Computed values

- rhombohedral ZnMgGeSiO6 (space group R3, #146): MACE-MPA-0 (machine-learned potential) B_0 172 GPa